TiAlN<sub>2</sub> (I4<sub>1</sub>/amd), Cl trapped at a vacancy of Ti, Cl next to 6 N, 3 Ti and 1 Al, with one Al shifted from its own site onto an Ti site
functional: PBEsol on rescaled r2SCAN geometries
remark: not checked against measurements; the small cell strains the interstitial, raising its energy; the lone vacancy reconstructs, with one Al atom moved from its own site to a site of Ti
binding energy E<sub>b</sub> between the vacancy and the Cl interstitial (zero-point vibrations omitted, positive if binding is favourable): 1.80 eV
trapping energy of interstitial chlorine at the vacancy (positive if trapping is favourable, including r2SCAN zero-point energy): 1.79 eV

Ti<sub>2</sub>AlC (P6<sub>3</sub>/mmc), Cl trapped at a vacancy of Al, Cl coordinated by 6 Ti and 6 Al
functional: r2SCAN+rVV10 on rescaled r2SCAN geometries
remark: not checked against measurements
binding energy E<sub>b</sub> between the vacancy and the Cl interstitial (zero-point vibrations omitted, positive if binding is favourable): 3.72 eV
trapping energy of interstitial chlorine at the vacancy (positive if trapping is favourable, including r2SCAN zero-point energy): 3.74 eV

CoSi (P2<sub>1</sub>3), Cl trapped at a vacancy of Co, Cl coordinated by 5 Si and 2 Co
functional: r2SCAN+rVV10 on rescaled r2SCAN geometries
remark: not checked against measurements; the small cell strains the interstitial, raising its energy
binding energy E<sub>b</sub> between the vacancy and the Cl interstitial (zero-point vibrations omitted, positive if binding is favourable): 3.76 eV
trapping energy of interstitial chlorine at the vacancy (positive if trapping is favourable, including r2SCAN zero-point energy): 3.79 eV